Calculations on Rh₅Mg (Cmmm, orthorhombic) with r2SCAN meta-GGA yield a density of states within about 0.2 eV of the Fermi energy of 1.172 states/eV per atom.

With HSE06 hybrid DFT, we obtain for Ti₂SiC (P4/mmm, tetragonal) (+0.5% uniaxial strain along [100]) a density of states within about 0.2 eV of the Fermi energy of 0.102 states/eV per atom, an E(ε) − E(0) of 0.288 meV per atom and a longitudinal stress in uniaxial tension (+) or compression (−) of 1.413 GPa.

Calculations on SiSTe (R3̄m, rhombohedral) (+1.5% biaxial strain in the (0001) plane, other dimensions held) with HSE06+D3(BJ) yield a density of states within about 0.2 eV of the Fermi energy of 0.249 states/eV per atom.

With WC, we obtain for YAg₂Zn₂ (I4/mmm, tetragonal) (-1.2% biaxial strain in the (110) plane) a density of states within about 0.2 eV of the Fermi energy of 0.529 states/eV per atom, an E(ε) − E(0) of 3.183 meV per atom and an average of the two in-plane principal stresses (tension taken as positive) of -2.294 GPa.

With DFT (PBEsol), we obtain for La₂AgIn₃ (Cm, monoclinic) a density of states within about 0.2 eV of the Fermi energy of 0.732 states/eV per atom, a G_Hill of 34.36 GPa, a Hill-averaged Young's modulus of 87.19 GPa, a free-carrier plasma energy averaged over all directions of 2.549 eV, a direction-averaged ρλ of 26.20 10⁻¹⁶ Ω m² and a νH of 0.269.

Calculations on TiAl₄ (I4/m, tetragonal) with HSE06 hybrid DFT yield a density of states within about 0.2 eV of the Fermi energy of 0.460 states/eV per atom.

With WC+SOC, we obtain for ScYInGa (P4mm, tetragonal) a density of states within about 0.2 eV of the Fermi energy of 0.562 states/eV per atom and a mean Fermi speed of 3.756 10⁵ m/s.

Calculations on In₃RhGa₂ (Immm, orthorhombic) with r2SCAN+rVV10 yield a density of states within about 0.2 eV of the Fermi energy of 0.379 states/eV per atom.